Calculated properties

With r2SCAN + SOC, we obtain for free holes in trigonal AuLaMgP2 [P3m1] (remark: The undoped crystal's own electrons and holes change the coefficient by 10 μV/K or more up to 10¹⁸ per cm³ at 600 K and up to 10¹⁹ at 900 K, and the second set's often at heavier doping and lower temperature too. Those values hang on the gap, and on giving electrons and holes the same relaxation time. r2SCAN usually makes a gap too narrow. HSE06 gives these bands a gap of 0.81 eV) a S (600 K, doping 1e+18 cm⁻³) of 439 uV/K, a S (600 K, doping 1e+19 cm⁻³) of 348 uV/K, a S (600 K, doping 1e+20 cm⁻³) of 171 uV/K and a S (600 K, doping 1e+21 cm⁻³) of 53 uV/K.

Calculations on MgHg4S5 [I-4m2] with r2SCAN + SOC (remark: The undoped crystal's own electrons and holes change the coefficient by 10 μV/K or more up to 10¹⁹ per cm³ at 600 K and up to 10¹⁹ at 900 K, and the second set's often at heavier doping and lower temperature too. Those values, of which some even have their sign reversed, hang on the gap, and on giving electrons and holes the same relaxation time. r2SCAN usually makes a gap too narrow. HSE06 gives these bands a gap of 0.94 eV) yield an intrinsic carrier concentration ni at T = 300 K of 3.8e+15 cm⁻³, an intrinsic carrier concentration ni at T = 600 K of 4.4e+17 cm⁻³ and an intrinsic carrier concentration ni at T = 900 K of 2.9e+18 cm⁻³.

With DFT-r2SCAN, we obtain for trigonal As3MnS6Tl [P31c] (at 300 K) a phonon frequency at which cumulative κ_lat reaches 50% of the total of 55 cm^-1 and a phonon frequency at which cumulative κ_lat reaches 90% of the total of 283 cm^-1.

Calculations on orthorhombic Cu2S3Si [Cmc21] with DFT-r2SCAN yield a largest ωLO among the polar modes of 583 cm^-1.

With r2SCAN+U, we obtain for orthorhombic BMnO4Sr [Pnma] (at 300 K) a lattice thermal conductivity κL of an individual 100 nm crystallite along the a axis of 2.2 W/m·K, a lattice thermal conductivity along the b axis within a single 100 nm grain of 3.0 W/m·K and a grain-interior phonon thermal conductivity parallel to c at 100 nm grain size of 2.4 W/m·K.

With r2SCAN+U, we obtain for monoclinic FePO4·H2O [C2/c] (at 300 K) a 100 × F_cubic/F_harmonic at classical thermal displacements of 15, a 100 × τ_4ph⁻¹/τ_total⁻¹ for heat-carrying modes of 14 and a wave-like tunneling share of κL in percent of 7.

With r2SCAN+rVV10, we obtain for delta-cesium tin iodide a square root of the a-axis mean-square displacement of Cs at 298 K of 0.181 Å, a √⟨u_b²⟩ of Cs at 298 K of 0.172 Å, an rms vibrational amplitude of cesium in the c direction at 298 K of 0.172 Å, a square root of the a-axis mean-square displacement of Sn at 298 K of 0.167 Å, a √⟨u_b²⟩ of Sn at 298 K of 0.153 Å and an rms vibrational amplitude of tin in the c direction at 298 K of 0.160 Å.

Calculations on free holes in monoclinic Cu2HgSeSnTe3 [Cm] with r2SCAN + SOC (remark: The undoped crystal's own electrons and holes change the coefficient by 10 μV/K or more up to 10²⁰ per cm³ at 300 K, up to 10²⁰ at 600 K and up to 10²⁰ at 900 K, and the second set's often at heavier doping and lower temperature too. Those values, of which some even have their sign reversed, hang on the overlap, and on giving electrons and holes the same relaxation time. r2SCAN can close a real gap. HSE06 gives these bands a gap of 0.15 eV) yield a S (300 K, doping 1e+18 cm⁻³) of 8 uV/K, a S (300 K, doping 1e+19 cm⁻³) of 12 uV/K, a S (300 K, doping 1e+20 cm⁻³) of 38 uV/K and a S (300 K, doping 1e+21 cm⁻³) of 40 uV/K.

With DFT-r2SCAN, we obtain for rhombohedral manganese carbodiimide [R-3m] a constant-volume specific heat capacity at 298 K of 0.719 J/(g K).

With r2SCAN + SOC, we obtain for orthorhombic B2CaRh2 [Fddd] (remark: The undoped crystal's own electrons and holes change the coefficient by 10 μV/K or more up to 10²¹ per cm³ at 300 K, up to 10²¹ at 600 K and up to 10²¹ at 900 K, and the second set's often at heavier doping and lower temperature too. Those values hang on the overlap, and on giving electrons and holes the same relaxation time. r2SCAN can close a real gap. HSE06 gives these bands no gap) a S_undoped(300 K) of 8 uV/K, a S_undoped(600 K) of 13 uV/K and a S_undoped(900 K) of 16 uV/K.

Calculations on FeSe2 [Pa-3] with HSE06 + SOC yield a S_undoped(900 K) of -705 uV/K.

Calculations on free holes in K2NiF4-type F4MgRb2 with r2SCAN + SOC (remark: The holes are so heavy that they may hop rather than move in bands, which the calculation assumes) yield a S (900 K, doping 1e+18 cm⁻³) of 967 uV/K, a S (900 K, doping 1e+19 cm⁻³) of 769 uV/K, a S (900 K, doping 1e+20 cm⁻³) of 571 uV/K and a S (900 K, doping 1e+21 cm⁻³) of 373 uV/K.